{"formula": "Nb3SeI3Br3Cl", "sg": "P3m1", "xc": "r²SCAN+rVV10", "electron mass m* in the basal (ab) plane [mₑ]": 4.7, "electron effective mass along c [mₑ]": 1.1}
{"formula": "PbHgPuBr6", "sg": "P312", "xc": "r²SCAN+rVV10", "electron mass m* in the basal (ab) plane [mₑ]": 1.8, "electron effective mass along c [mₑ]": 2.5}